DFT results

r²SCAN gives wurtzite BN (under uniaxial strain of -3% in the [11$\bar{2}$0] direction) a lowest ω$_{opt}$(Γ) (< 0 if imaginary) of 486.0 cm⁻¹, a directionally averaged lattice thermal conductivity κ$_L$ at room temperature of 751.4 W/m-K, an in-plane (⊥ c) lattice thermal conductivity at room temperature of 777.6 W/m-K, a c-axis phonon thermal conductivity κ$_{ph}$ at room temperature of 699.0 W/m-K and a mean κ$_{lat}$ of the monoisotopic crystal at room temperature of 1466 W/m-K. Measurements on unstrained BN (hexagonal, P63/mmc) find a thermal conductivity of 3 W/(m K) (along c, approximate value). Measurements on unstrained BN (phase not stated) find a thermal conductivity of 60 W/(m K) (ceramic, 298 to 373 K) and a thermal conductivity of 390 W/(m K) (in the basal plane, 300 K, pyrolytic, parallel to layers, 95.6% dense).
r²SCAN gives tetragonal MgBeSi$_2$As$_4$ (I$\bar{4}$) a hole effective mass (harmonic mean over directions) of 0.270 m0, a G$_H$ of 43.73 GPa, an E$_{VRH}$ of 109.6 GPa, a highest zone-center phonon frequency of the computed cell of 476.9 cm⁻¹, an enthalpy of mixing ΔH$_{mix}$ from the I$\bar{4}$2d end members MgSiAs$_2$ and BeSiAs$_2$ of 46.00 meV per atom and a Voigt-Reuss-Hill Poisson ratio ν$_{VRH}$ of 0.254.
DD-RSH-CAM gives monoclinic C$_2$H$_3$AgClN (P2$_1$/m) (at 6 GPa) a calculated band gap of 5.31 eV.
DFT-LDA gives triclinic ZnScAlSSe$_3$ (P1) an electron effective mass of 0.96 m0.
r²SCAN gives tetragonal GeZr$_3$O$_8$ (I$\bar{4}$2m) (remark: doubtful) a c-axis phonon thermal conductivity κ$_{ph}$ at room temperature of 4.349 W/m-K.
rVV10 predicts that trigonal ordered Ga$_{0.75}$Al$_{0.25}$P$_{0.5}$Sb$_{0.5}$ (P3m1) has a D(E) averaged from about 0.2 eV below to about 0.2 eV above E$_F$ of 0.067 states/eV per atom.
PET-OMat-S (machine-learned potential) gives tetragonal intermetallic Ta$_3$Ni$_2$ (I4/mmm) an E$_f$ of -0.17 eV atom⁻¹.
TPSS predicts that Pb3CdS2Se2 (R-3m) has a hole effective mass (harmonic mean over directions) of 0.369 m0.
OFR2 gives orthorhombic chromium molybdenum iron silicide CrMo$_2$Fe$_6$Si$_3$ (Immm) (remark: doubtful: it includes the strain energy of another functional's geometry) an E$_f$ of -0.18 eV atom⁻¹.
SG4 predicts that tetragonal ordered Sr$_2$Zn$_{0.5}$Mg$_{0.5}$ (P4/mmm) has a D(E) averaged from about 0.2 eV below to about 0.2 eV above E$_F$ of 0.893 states/eV per atom.
r²SCAN gives monoclinic intermetallic Nb$_5$VMo$_2$ (C2) a shortest Mo–neighbor distance in the first coordination shell of 2.687 Å and a longest Mo–neighbour distance in the first coordination sphere of 3.334 Å.
HSE12s gives Ba3SrTa2O9 (P-3m1) (+2% biaxial strain in the (0001) plane) a calculated band gap of 4.97 eV.